| Formula | Space group | Case | Theory | Result |
|---|---|---|---|---|
| IrPTe | P21/c | - | HSE | calculated least direct gap 1.71 eV; calculated band gap with spin-orbit coupling 1.24 eV; calculated least direct gap with spin-orbit coupling 1.55 eV |
| C14 Laves phase Na2Ba | P63/mmc | - | r²SCAN | width of hyperbolic range 0.00 eV; mean interband ε2 from 800 to 2500 nm 29 |
| Ag2CuY | Cmcm | - | r²SCAN | states at the Fermi level per eV per atom of its element (Y 4d) 0.94; states at the Fermi level per eV per atom of its element (Cu 3d) 0.079; states at the Fermi level per eV per atom of its element (Ag 4d) 0.040 |
| mu-Co7Ta6 | - | - | r²SCAN | calculated band gap with spin-orbit coupling 0.00 eV |
| Ni8Sb | I4/mmm | - | r²SCAN | width of hyperbolic range 0.00 eV; mean interband ε2 from 800 to 2500 nm 45 |
| CuMgP | Pnma | - | r²SCAN | mean Bader basin volume (Mg) 5.7 Å³; mean Bader basin volume (Cu) 13.4 Å³; mean Bader basin volume (P) 24.9 Å³ |
| La2MgZn3In4 | P-4m2 | - | r²SCAN | states at the Fermi level per eV per atom of its element (La 5d) 0.57; states at the Fermi level per eV per atom of its element (La 4f) 0.080; states at the Fermi level per eV per atom of its element (Zn 3d) 0.009; states at the Fermi level per eV per atom of its element (In 5s) 0.025; states at the Fermi level per eV per atom of its element (In 5p) 0.32 |
| Ag5Ca6Zn | Cmmm | - | r²SCAN | calculated band gap 0.00 eV |
| Y3Zn2Al7 | R-3m | - | r²SCAN | mean interband ε2 from 800 to 2500 nm 51 |
| La5NiPb3 | P63/mcm | - | r²SCAN | volume 32.2 Å³ per atom |
| Cl4SbTl | P21/c | - | r2SCAN+rVV10 | field gradient Vzz (Tl) 5.52 ×10²¹ V/m²; field gradient's asymmetry (Tl) 0.80; field gradient Vzz (Sb) -21.1 ×10²¹ V/m²; field gradient's asymmetry (Sb) 0.13; quadrupole coupling size (Sb) 277 MHz; highest NQR line (Sb) 82.7 MHz |
| AuHf3Mn2 | P4/mmm | - | r²SCAN | electrons per atom (filled shells, Hf 5d) 3.2; band centre from the Fermi level (filled shells, Hf 5d) -2.16 eV; electrons per atom (filled shells, Mn 3d) 5.7; band centre from the Fermi level (filled shells, Mn 3d) -2.35 eV; electrons per atom (filled shells, Au 5d) 9.5; band centre from the Fermi level (filled shells, Au 5d) -5.45 eV |
| Ni3Al7 | Im-3m | - | r²SCAN | shear modulus 74.9 GPa; Young's modulus 188 GPa; Poisson ratio 0.25; density 4.22 g/cm³; hydrostatic bulk modulus 126 GPa; universal anisotropy index 0.13 |
| Ag4MgPd4 | I4/mmm | - | r²SCAN | reflectance (450 nm) 50 %; reflectance (550 nm) 56 %; reflectance (633 nm) 58 %; reflectance (650 nm) 59 % |
| Sc2RuGa3 | R-3m | - | r²SCAN | unscreened plasma energy of free electrons 4.10 eV; least unscreened plasma energy over polarisations 3.64 eV; lowest plasmon 16.33 eV; plasmonic quality −ε1/ε2 at 633 nm 0.00; sunlight absorbed by an opaque piece 44 %; daylight through a 10 nm film 29 % |
| CS4Sc8 | R-3m | - | r²SCAN | states at the Fermi level 0.43 per eV per atom |
| AlMoZr2 | P4/mmm | - | r²SCAN | mean interband ε2 from 800 to 2500 nm 30 |
| CrTa2O6 | P21/c | - | r2SCAN+U shifted to the HSE06 gap | calculated onset above band gap 0.20 eV; onset of direct absorption at 10 per μm 1.64 eV; efficiency of an ideal solar cell 0.5 μm thick by direct absorption 25.7 % |
| CoGa | C2/m | - | r²SCAN | mean Bader charge (Co) -0.27 e; mean Bader charge (Ga) 0.27 e |
| In2SnZn2 | P2/m | Sn-119 Mossbauer data | r²SCAN | isomer shift against CaSnO3 or SnO2 (Sn) 2.56 mm/s; quadrupole splitting (Sn) 1.32 mm/s; field gradient Vzz (Sn) -15.5 ×10²¹ V/m²; field gradient's asymmetry (Sn) 0.38 |
| CoIr2Nb | Amm2 | - | r²SCAN | bulk modulus 280 GPa |
| Ba3O9PuSc2 | P-3m1 | - | r²SCAN | hole mass (in the ab plane) 2.2 m_e; hole mass (along c) 21 m_e |
| Cl6CsLiNb | P-31c | - | r2SCAN+rVV10 | magnetisation 0.042 T |
| AmBi6O12 | R-3 | - | r²SCAN | net magnetic moment 0.16 μB per atom |